[GGA-PBEsol] MoSi₂ (No. 139), C11b, tension ∥ [001] plus a constant hydrostatic stress σh = 2 GPa (tensile), other σij relaxed, σ and ε referenced to the state under σh alone: tensile stress (true) at 1% extension = 4.56 GPa, tensile stress (true) at 2.5% extension = 10.7 GPa, tensile stress (true) at 5% extension = 19.0 GPa, tensile stress (true) at 7.5% extension = 24.9 GPa
[a mean-field microkinetic model on optB88-vdW//rev-vdW-DF2 (worse than guessing on published processes)] thermal ALD of CoAl on Al/Co-terminated CoAl(110) from Co(CO)3(NO), then Al(CH3)3, then H2, doses: 10 Pa for 2 s then 100 Pa for 10 s then 100 Pa for 10 s, with 5 s purges (remark: this model missed its lab check; growth from the precursor alone may be false; the model has no sink for the precursor's carbon, so any that stays limits growth; saturation is unsure, as dense layers rebuild the surface): ALD window lower temperature limit, 50–400 °C scan = 275 °C
[HSE06 on r²SCAN geometries] amorphous In-Ga-Zn oxide (In:Ga:Zn = 2:1:3), O atom (bonded to 1 In and 2 Zn; 2.77 Å from the defect) at interstitial H (charge -1; as H on metal; nearest metals Zn at 1.7 Å, In at 2.0 Å, Zn at 3.0 Å, In at 3.0 Å and Zn at 3.5 Å) (remark: such values missed their lab check; a learned potential made the glass; usually not the lowest form at this charge): C_Q (e²qQ/h) of ¹⁷O = 5.63 MHz
[optB88-vdW//rev-vdW-DF2] SiHBr₂ adsorbed on C54-TiSi₂(111) with Si termination (remark: the same calculation in rev-vdW-DF2 missed its lab check): formation energy (gas-phase references: HBr, SiH₄, H₂) = -2.44 eV
[r²SCAN+rVV10] otherwise clean Si(001) 2×1 surface with one Ge atom in the nearest equivalent outermost-layer site not bonded to the site, reaction SiH2* → SiH* + H* (decomposition of an adsorbed fragment; the group's H moves to a surface Si atom that is two bonds from its site) bridging the two atoms of one dimer (Si and Si), slab model with a 2.36 nm² lateral cell: zero-point vibrational energy correction to the barrier height = -0.10 eV
[RPBE ΔSCF on r²SCAN+rVV10 geometries] gaseous tris(acetylacetonato)rhodium (Rh(acac)3), Rh atom (bonded to 6 O), isolated molecule (remark: its lab check passed, but lacked some of these elements; its calibration, in a metal, may not carry over; less sure for a transition metal in a compound): Rh 3d5/2 BE (vs. E_vac, one-point calibration to experiment) = 314.63 eV
[r²SCAN+rVV10//rev-vdW-DF2] dissociation of adsorbed CNH₂ into adsorbed CNH and H on Ir(111) (remark: the same calculation in rev-vdW-DF2 missed its lab check): activation barrier relative to the adsorbed reactant = 1.39 eV
[r²SCAN+rVV10] Zr-substituted rutile TiO₂ (1 Zr_Ti per 8-f.u. cell), (101) film coherently strained to RuO₂, space group P1̄ (remark: not checked against measurements; for one orientation of the dopants): strain energy relative to the unstrained cell = 39.0 meV per formula unit, average in-plane stress σ_avg (> 0 for tension) = -8.6 GPa, in-plane misfit strain from the basal lattice constant (tensile positive) = -3.45 %, in-plane strain imposed via lattice parameter c (positive = tensile) = 3.80 %
[GGA-PBEsol] C at the asymmetric 52.2° grain boundary (3 -4 0)/(2 -11 10) (Σ75) in bcc Mo, lowest arrangement found, 2.69 solute atoms per nm² (remark: not checked against measurements): Ē_seg per solute atom from the most stable bulk Mo site, negative if bound = -2.18 eV
[scalar-relativistic r²SCAN] Ni–Pb pair (neutral atoms, isolated), spin treatment: unrestricted, state: lowest found: ⟨S²⟩ at 0.8 Å = 2.01, ⟨S²⟩ at 0.9 Å = 2.01, ⟨S²⟩ at 1 Å = 2.01, ⟨S²⟩ at 1.1 Å = 2.02, ⟨S²⟩ at 1.2 Å = 2.06, ⟨S²⟩ at 1.3 Å = 2.08
[transition-state theory on r²SCAN+rVV10] amorphous HfO₂ slab with a coverage of 6.7 OH nm⁻², holding the Ru(dmbd)(CO)₂ fragment left when Ru(dmbd)(CO)₃ loses CO, reaction Ru(dmbd)(CO)2* + H2 → RuH(CO)2(dmbd·H)* (and then RuC8H12O2 leaves to the gas), 10 Pa gas pressure, 1.19 nm² cell (remark: not checked against measurements; one patch of a glass that a learned potential made; the precursor's own reaction is doubtful; the saddle may be that of another motion): log10 of the pre-exponential factor for the reaction from the adsorbed state in s⁻¹ at 250 °C = 13.6, decadic logarithm of the rate coefficient in s⁻¹ for reaction out of the adsorbed state at 250 °C = 4.5
[G0W0 from r²SCAN + r²SCAN relaxation energies] cubic AsB (No. 216), Ta interstitial (remark: a lower state may be missing; spin-orbit coupling matters here, and is left out; less sure for a partly filled d or f shell; not converged with the cell's size; not checked against measurements): ε(+1/0) − Ev = 1.05 eV, ε(0/-1) − Ev = 1.70 eV
[BEEF-vdW on rev-vdW-DF2 geometries] bare monoclinic WO3(001), ordered monolayer of the thiol C8H18S (R-SH → RS* + H*, R = octyl, H* on a surface anion), 3.69 molecules per nm², 2 per cell (remark: not checked against measurements; protons moved, so the layer isn't quite the equation's product): monolayer formation energy per molecule from the uncoated substrate and the vapor (negative values favorable) = -1.05 eV
[PBEsol ΔSCF on r²SCAN+rVV10 geometries] clean NiSi(010) (Pnma setting, b the shortest axis), Si atom (bonded to 4 H, and to 2 Ni of the surface) of intact adsorbed SiH4, 0.89 nm⁻² coverage (remark: not checked against measurements; the thin slab distorts; the surface is metastable, as it has a lower form; at best metastable, as a reacted form is lower): Si 2p3/2 binding energy shift relative to Si bonded to 4 H in gas-phase SiH₄, with the work function of the adsorbate-free surface added = -2.18 eV
[GGA-PBEsol] wurtzite Al0.67Sc0.33N with B on 16.7% of the cation sites, (0001) film at +1% biaxial strain, one quasi-random Al24Sc16B8N48 cell (remark: not checked against measurements): ε⊥^S (static, E ⊥ c) = 11.86, clamped static relative permittivity along the c axis = 19.28
[r²SCAN] amorphous In-Ga oxide (In:Ga = 1:2), O atom (neighbours Ga at 1.97 Å (which has 5 O), In at 2.15 Å (5 O), Ga at 2.15 Å (6 O), In at 2.28 Å (6 O)), defect-free, quenched sample 1 (remark: not checked against measurements; a learned potential made the glass): initial-state O 1s binding energy relative to the average for oxygen in the defect-free film = 0.12 eV
[PBE0-D3(BJ)//ωB97X-D3(BJ)] gaseous Si(CH2SiMe3)Cl3, name: trichloro(trimethylsilylmethyl)silane (remark: this method's mean absolute error is over its lab check's limit): adiabatic electron affinity Eea = 0.41 eV
[LAK on r²SCAN geometries] amorphous multicomponent oxide with In, Ga and Zn cations in a mole ratio of 1:2:1, O atom (bonded to 1 In, 2 Ga and 1 Zn; 3.14 Å from the defect) at an O vacancy (charge 0; the missing O was bonded to 1 In, 2 Ga and 1 Zn; nearest metals In at 1.4 Å, Ga at 1.8 Å, Zn at 2.5 Å, Ga at 2.5 Å and Ga at 3.5 Å) (remark: such values missed their lab check; a learned potential made the glass): C_Q (e²qQ/h) of ¹⁷O = -1.36 MHz
[GGA-PBEsol] clean distorted cubic TaN(100) surface with an adsorbed Mo_3 cluster, lowest-energy 2D structure, lying flat (remark: a soft, vacancy-free slab, unlike the real crystal): shortest Mo-Mo bond length in the cluster = 2.37 angstrom, shortest bond length to surface N = 1.97 angstrom, overall charge state of the cluster from Bader charge analysis = 0.24 e, μ_spin(cluster), Hirshfeld = 0.0 μB, metal–support adhesion energy of the whole cluster, with the free cluster held in its adsorbed shape (positive if bound) = 9.28 eV
[HSE06 (partly with r²SCAN force constants) + T-matrix and Boltzmann transport] α-Al2O3 (R-3c), Mo on Al's site, charge +3, no free-carrier scattering, 1e20 defects/cm³, averaged over directions (remark: the same calculation in r2SCAN missed its lab check on dopants that give free carriers; the defect's scattering is probably a little low; may not be converged in the phonon mesh): kL (T = 300 K, boundary scattering length 20 nm) = 9.73 W m⁻¹ K⁻¹, kL (T = 300 K, boundary scattering length 100 nm) = 14.4 W m⁻¹ K⁻¹, kL (T = 300 K, boundary scattering length 1000 nm) = 20.5 W m⁻¹ K⁻¹
[r²SCAN+rVV10//rev-vdW-DF2] an adlayer of atomic N on Si-terminated HfSi(210) (axes b < c < a), 1.07 nm² cell (remark: not checked against measurements; the surface itself rearranges; lies above a mixture of thinner and denser layers in rev-vdW-DF2; may be far too high, as forms that rebuild the surface were set aside): E_form per adsorbate (mean, 15.0 nm⁻², N₂(g) reference) = -1.26 eV
[r²SCAN] underdense amorphous InGaZnO₄ of density 5.53 g/cm³, Zn atom (neighbours O at 1.94, 2.04 and 2.06 Å; nearest metal Ga at 2.76 Å; 1.94 Å from the defect) at an O vacancy (charge +1; the missing O was bonded to 1 Ga and 2 Zn; nearest metals Ga at 1.6 Å, Zn at 1.9 Å, Ga at 3.0 Å, Zn at 3.2 Å and Ga at 3.7 Å) (remark: a learned potential made the glass; this form is never the stable one in HSE06): local s spin magnetization inside the PAW sphere = 0.073 electrons, p spin population ρp inside the atom's PAW sphere = 0.057 electrons, d-projected spin population within the atomic PAW sphere = 0.002 electrons
[PBEsol ΔSCF on r²SCAN+rVV10 geometries] (111)-oriented TiN with O on every N site of the next growth layer and H attached to one of every three such O atoms (remark: its lab check passed, but had no case like this; an idealized termination; its calibration, in a metal, may not carry over): Ti 2p3/2 XPS binding energy in the bulk interior, Fermi-level referenced and calibrated to a single measured line = 454.76 eV
[r²SCAN+rVV10] α-cristobalite SiO₂ (101) with silanol number αOH = 4.9 nm⁻² (single silanols), C atom (bonded to 3 H and C; 1.6 Å above the adsorbate-free surface's top heavy atom; one of 2 alike) of intact adsorbed GaEt3, 0.61 nm⁻² coverage: shortest C–H bond length = 1.09 angstrom, largest bonded C–H distance = 1.10 angstrom, C-C bond distance = 1.53 angstrom